Computed values

| Crystal | System | Functional | Electric dipole moment [D] |
|---|---|---|---|
| gaseous Ni(Me-amd)(NH2NH) | Me-amd: N,N'-dimethylacetamidinate | ωB97X-D3(BJ) | 1.94 |
| gaseous V(OOH)Cl3 | - | ωB97X-D3(BJ) | 2.84 |
| gaseous Hf(Si(OSiH3)3)(CH3)2Cp | - | ωB97X-D3(BJ) | 2.31 |
| gaseous ZrH2F2 | - | ωB97X-D3(BJ) | 0.33 |